{"formula": "Ba4HfO6", "sg": "R-3c", "case": "electrons", "xc": "HSE06 + SOC", "Seebeck coefficient α for a doping density of 1e+18/cm³ at 300 K [μV/K]": -648, "Seebeck coefficient α for a doping density of 1e+19/cm³ at 300 K [μV/K]": -450, "Seebeck coefficient α for a doping density of 1e+20/cm³ at 300 K [μV/K]": -256, "Seebeck coefficient α for a doping density of 1e+21/cm³ at 300 K [μV/K]": -90}